Compound, Space group, Functional, Screening wave vector [Å⁻¹]
Al2Ge4O10(O2), P-1, a fit to the RPA's screening (on r²SCAN's bands), 1.38
chalcopyrite AgGaTe2, -, a fit to the RPA's screening (on r²SCAN's bands), 1.16
Mg5(PO4)3F, P63/m, a fit to the RPA's screening (on r²SCAN's bands), 1.47
wurtzite LiCl, -, a fit to the RPA's screening (on r²SCAN's bands), 1.24
YHfF7, P21, a fit to the RPA's screening (on r²SCAN's bands), 1.39
calcium ferrite-type SrSc2O4, -, a fit to the RPA's screening (on r²SCAN's bands), 1.45
FeSi-type RuSi, -, a fit to the RPA's screening (on r²SCAN's bands), 1.51
Ba4OF6, P42/nmc, a fit to the RPA's screening (on r²SCAN's bands), 1.33
Li4InSbO6, C2, a fit to the RPA's screening (on r²SCAN's bands), 1.42
Ag3BO3, R-3c, a fit to the RPA's screening (on r²SCAN's bands), 1.40
LaRhTeO6, P-31c, a fit to the RPA's screening (on r²SCAN's bands), 1.39
monoclinic Ba2TiO4, -, a fit to the RPA's screening (on r²SCAN's bands), 1.35
BaBS3, P1, a fit to the RPA's screening (on r²SCAN's bands), 1.24
LaZnGeH, P3m1, a fit to the RPA's screening (on r²SCAN's bands), 1.29
Ca2HfO4, C2/m, a fit to the RPA's screening (on r²SCAN's bands), 1.36
Al2(SeO4)3, R-3, a fit to the RPA's screening (on r²SCAN's bands), 1.37
Al8BiP7, F-43m, a fit to the RPA's screening (on r²SCAN's bands), 1.20
Ti2SnO6, P42/mnm, a fit to the RPA's screening (on r²SCAN's bands), 1.42
LiCN, Pnma, a fit to the RPA's screening (on r²SCAN's bands), 1.26
Ga2SiTe, I-42d, a fit to the RPA's screening (on r²SCAN's bands), 1.17
Ga2SiS, I-42d, a fit to the RPA's screening (on r²SCAN's bands), 1.21
ZnAlON, Pmc21, a fit to the RPA's screening (on r²SCAN's bands), 1.40
MgNiF6, R-3, a fit to the RPA's screening (on r²SCAN's bands), 1.37
fluorite CdF2, Fm-3m, a fit to the RPA's screening (on r²SCAN's bands), 1.47